{"formula": "ordered YSc0.5In0.5N2", "sg": "R3m, no. 160", "case": "neutral scandium on the yttrium site (site 2 of 2), supercell size: 32 atoms", "xc": "DFT (PBEsol)", "average outward relaxation of the first-neighbor shell around the defect [Å]": -0.062, "maximum change in position of a host atom [Å]": 0.068}
{"formula": "IrWO5", "sg": "Amm2", "case": "neutral O vacancy (next to 2 W), 28-atom cell", "xc": "DFT (r2SCAN)", "average outward relaxation of the first-neighbor shell around the defect [Å]": 0.145, "maximum change in position of a host atom [Å]": 0.452}
{"formula": "HfC", "sg": "I4/mmm, no. 139", "case": "neutral carbon vacancy, biaxial ε∥ = +1% on (001), 32 atoms/cell", "xc": "DFT (PBEsol)", "average outward relaxation of the first-neighbor shell around the defect [Å]": 0.080, "maximum change in position of a host atom [Å]": 0.085}
{"formula": "ordered ThSi0.5Ge0.5O4", "sg": "I-4m2, no. 119", "case": "neutral silicon vacancy, supercell size: 48 atoms", "xc": "DFT (r2SCAN)", "average outward relaxation of the first-neighbor shell around the defect [Å]": 0.078, "maximum change in position of a host atom [Å]": 0.102}
{"formula": "AlTaO4", "sg": "I4_1md, no. 109", "case": "neutral oxygen vacancy (next to 2 Al and 1 Ta), supercell size: 36 atoms", "xc": "DFT (PBE)", "average outward relaxation of the first-neighbor shell around the defect [Å]": 0.238, "maximum change in position of a host atom [Å]": 0.263}
{"formula": "ordered Sn0.5Ge0.5Se2", "sg": "P2/m, no. 10", "case": "neutral selenium on the germanium site, +1.5% equibiaxial strain in (100) ∥ {0001}_hex, supercell size: 24 atoms", "xc": "PBE+D3(BJ)", "average outward relaxation of the first-neighbor shell around the defect [Å]": 0.073, "maximum change in position of a host atom [Å]": 0.082}
{"formula": "WSiC2", "sg": "P3m1, no. 156", "case": "neutral carbon vacancy (next to 1 Si and 3 W), supercell size: 36 atoms", "xc": "DFT (PBEsol)", "average outward relaxation of the first-neighbor shell around the defect [Å]": 0.049, "maximum change in position of a host atom [Å]": 0.500}
{"formula": "SnSi2Ge3", "sg": "P3m1, no. 156", "case": "neutral tin on the germanium site (site 2 of 6), supercell size: 48 atoms", "xc": "DFT (r2SCAN)", "average outward relaxation of the first-neighbor shell around the defect [Å]": 0.111, "maximum change in position of a host atom [Å]": 0.165}
{"formula": "CrHf2CN2", "sg": "P3m1, no. 156", "case": "neutral hafnium vacancy (next to 3 C and 3 N), supercell size: 24 atoms", "xc": "DFT (PBEsol)", "average outward relaxation of the first-neighbor shell around the defect [Å]": 0.029, "maximum change in position of a host atom [Å]": 0.276}
{"formula": "W2Ni3Si", "sg": "P6_3/mmc, no. 194", "case": "neutral silicon on the nickel site, supercell size: 36 atoms", "xc": "DFT (PBE)", "average outward relaxation of the first-neighbor shell around the defect [Å]": 0.005, "maximum change in position of a host atom [Å]": 0.090}
{"formula": "ordered GaSe0.5S0.5", "sg": "P-6m2, no. 187", "case": "neutral sulfur vacancy, supercell size: 32 atoms", "xc": "r2SCAN+D3(BJ)", "average outward relaxation of the first-neighbor shell around the defect [Å]": -0.130, "maximum change in position of a host atom [Å]": 0.130}
{"formula": "ordered Ga0.5Al0.5N", "sg": "Cm, no. 8", "case": "neutral nitrogen vacancy (site 4 of 6), supercell size: 24 atoms", "xc": "DFT (PBEsol)", "average outward relaxation of the first-neighbor shell around the defect [Å]": -0.055, "maximum change in position of a host atom [Å]": 0.133}
{"formula": "InGa4AlP6", "sg": "P1, no. 1", "case": "neutral gallium on the phosphorus site (site 2 of 6), supercell size: 24 atoms", "xc": "DFT (PBEsol)", "average outward relaxation of the first-neighbor shell around the defect [Å]": 0.068, "maximum change in position of a host atom [Å]": 0.164}
{"formula": "ordered NbWS0.5Se3.5", "sg": "P3m1, no. 156", "case": "neutral selenium vacancy (site 4 of 7), supercell size: 48 atoms", "xc": "PBE+D3(BJ)", "average outward relaxation of the first-neighbor shell around the defect [Å]": 0.149, "maximum change in position of a host atom [Å]": 0.269}
{"formula": "GaAl4As5", "sg": "Imm2", "case": "neutral As vacancy (next to 3 Al and 1 Ga), 30-atom cell", "xc": "DFT-LDA", "average outward relaxation of the first-neighbor shell around the defect [Å]": -0.294, "maximum change in position of a host atom [Å]": 0.472}
{"formula": "GaAl2N3", "sg": "Cm", "case": "neutral N vacancy (site 3 of 6), 24-atom cell", "xc": "DFT (PBE)", "average outward relaxation of the first-neighbor shell around the defect [Å]": -0.061, "maximum change in position of a host atom [Å]": 0.126}
{"formula": "ZrTa2Si6", "sg": "C222, no. 21", "case": "neutral zirconium vacancy, supercell size: 36 atoms", "xc": "DFT (PBE)", "average outward relaxation of the first-neighbor shell around the defect [Å]": -0.108, "maximum change in position of a host atom [Å]": 0.165}
{"formula": "Mg2CdO3", "sg": "I4/mmm, no. 139", "case": "neutral oxygen vacancy (next to 4 Cd and 2 Mg), supercell size: 30 atoms", "xc": "DFT (PBEsol)", "average outward relaxation of the first-neighbor shell around the defect [Å]": -0.094, "maximum change in position of a host atom [Å]": 0.211}
{"formula": "CuP2", "sg": "P2_1/c, no. 14", "case": "neutral copper vacancy, supercell size: 24 atoms", "xc": "DFT (PBEsol)", "average outward relaxation of the first-neighbor shell around the defect [Å]": -0.032, "maximum change in position of a host atom [Å]": 0.172}
{"formula": "PtSeTe", "sg": "P3m1, no. 156", "case": "neutral platinum on the tellurium site, supercell size: 27 atoms", "xc": "rev-vdW-DF2", "average outward relaxation of the first-neighbor shell around the defect [Å]": -0.152, "maximum change in position of a host atom [Å]": 0.365}
{"formula": "ordered MoS0.5Se1.5", "sg": "P3m1, no. 156", "case": "neutral sulfur on the selenium site (site 1 of 3), supercell size: 24 atoms", "xc": "PBE+D3(BJ)", "average outward relaxation of the first-neighbor shell around the defect [Å]": -0.023, "maximum change in position of a host atom [Å]": 0.023}
{"formula": "Al3PAs2", "sg": "P3m1", "case": "neutral P vacancy (site 1 of 2), 36-atom cell", "xc": "DFT-LDA", "average outward relaxation of the first-neighbor shell around the defect [Å]": -0.189, "maximum change in position of a host atom [Å]": 0.394}
{"formula": "TiSn2S3Se3", "sg": "P3m1, no. 156", "case": "neutral selenium vacancy (site 1 of 3), supercell size: 36 atoms", "xc": "PBE+D3(BJ)", "average outward relaxation of the first-neighbor shell around the defect [Å]": -0.029, "maximum change in position of a host atom [Å]": 0.665}
{"formula": "filled skutterudite LaFe4P12", "case": "neutral phosphorus vacancy, supercell size: 34 atoms", "xc": "DFT (PBE)", "average outward relaxation of the first-neighbor shell around the defect [Å]": 0.142, "maximum change in position of a host atom [Å]": 0.256}